crystal  space group  system  functional  remark  result
ZrNiSi  Pnma  -  HSE06 + SOC  -  intrinsic electrical conductivity in the a direction divided by the relaxation time at 300 K 21 ×10¹⁸ per Ω m s; intrinsic electrical conductivity in the a direction divided by the relaxation time at 600 K 23 ×10¹⁸ per Ω m s; intrinsic electrical conductivity in the a direction divided by the relaxation time at 900 K 26 ×10¹⁸ per Ω m s; intrinsic σ/τ along b at 300 K 38 ×10¹⁸ per Ω m s; intrinsic σ/τ along b at 600 K 42 ×10¹⁸ per Ω m s; intrinsic σ/τ along b at 900 K 49 ×10¹⁸ per Ω m s
Tb4N2Se3  C2/m  at 300 K  r2SCAN  -  κ-weighted median phonon group velocity for transport along the least conductive direction 1.4 km s⁻¹; τ$_{median}$ of heat carriers along the axis of smallest κ 16 ps
monoclinic LaBi$_3$S$_6$  P2$_1$/m  holes  HSE06 + SOC  -  S (600 K, doping 1e+18 cm⁻³) 681 μV/K; S (600 K, doping 1e+19 cm⁻³) 482 μV/K; S (600 K, doping 1e+20 cm⁻³) 286 μV/K; S (600 K, doping 1e+21 cm⁻³) 94 μV/K
TiBe  Pm-3m  -  r2SCAN + SOC  The undoped crystal's own electrons and holes change the coefficient by 10 μV/K or more up to 10²¹ per cm³ at 300 K, up to 10²¹ at 600 K and up to 10²¹ at 900 K, and the second set's often at heavier doping and lower temperature too. Those values hang on the overlap, and on giving electrons and holes the same relaxation time. HSE06 gives these bands no gap  intrinsic Seebeck coefficient at 300 K 24 μV/K; intrinsic Seebeck coefficient at 600 K 29 μV/K; intrinsic Seebeck coefficient at 900 K 19 μV/K
Cs2UO4  I4/mmm  at 600 K  r2SCAN  -  phonon thermal conductivity (κ$_{ph}$) 2.0 W m-1 K-1; monoisotopic lattice thermal conductivity 2.0 W m-1 K-1; phonon thermal conductivity for a grain size of 100 nm 1.8 W m-1 K-1; lattice contribution to the thermal diffusivity 1.0 mm²/s; C$_V$ per unit volume 1.92 MJ/(m³ K); heat-capacity-weighted mean anharmonic linewidth relative to frequency (%) 6.1
orthorhombic K$_2$AuP  Cmcm  -  r2SCAN and r2SCAN+rVV10  -  static dielectric constant 11.2
tetragonal Mn(AsF$_6$)$_2$  I-42d  -  r2SCAN+U  without LO-TO splitting  maximum zone-center phonon frequency (no LO-TO splitting) 764 1/cm
BaTa2O6  Pbam  -  r2SCAN  -  barium phonon band centre 94 1/cm; tantalum phonon band centre 182 1/cm; oxygen phonon band centre 438 1/cm
C14H26N2O12Zn  P-1  electrons  r2SCAN + SOC  The electrons are so heavy that they may hop rather than move in bands, which the calculation assumes  peak τ-scaled power factor σS²/τ at 300 K 6.7 ×10¹⁰ W/(m K² s); peak τ-scaled power factor σS²/τ at 600 K 7.6 ×10¹⁰ W/(m K² s); peak τ-scaled power factor σS²/τ at 900 K 6.8 ×10¹⁰ W/(m K² s)
tetragonal BaBiSe$_2$F  P4/nmm  holes  r2SCAN + SOC  The undoped crystal's own electrons and holes change the coefficient by 10 μV/K or more up to 10¹⁹ per cm³ at 600 K and up to 10²⁰ at 900 K, and the second set's often at heavier doping and lower temperature too. Those values, of which some even have their sign reversed, hang on the gap, and on giving electrons and holes the same relaxation time. r2SCAN usually makes a gap too narrow. HSE06 gives these bands a gap of 0.54 eV  peak τ-scaled power factor σS²/τ at 300 K 10 ×10¹⁰ W/(m K² s); peak τ-scaled power factor σS²/τ at 600 K 20 ×10¹⁰ W/(m K² s); peak τ-scaled power factor σS²/τ at 900 K 30 ×10¹⁰ W/(m K² s)
orthorhombic Ca$_3$MgO$_4$  Cmmm  T = 300 K  r2SCAN  -  phonon thermal conductivity (κ$_{ph}$) 7.1 W m-1 K-1; monoisotopic lattice thermal conductivity 7.2 W m-1 K-1; phonon thermal conductivity for a grain size of 100 nm 4.7 W m-1 K-1; lattice contribution to the thermal diffusivity 2.6 mm²/s; C$_V$ per unit volume 2.70 MJ/(m³ K); heat-capacity-weighted mean anharmonic linewidth relative to frequency (%) 3.7
Ca2W3O8  Cm  -  r2SCAN+U + SOC  -  intrinsic electrical conductivity in the most conductive direction divided by the relaxation time at 900 K 0.00081 ×10¹⁸ per Ω m s; second-largest eigenvalue of the σ/τ tensor at zero doping and 900 K 9.2e-05 ×10¹⁸ per Ω m s; electrical conductivity divided by relaxation time (undoped, third-best conducting axis, 900 K) 3.4e-05 ×10¹⁸ per Ω m s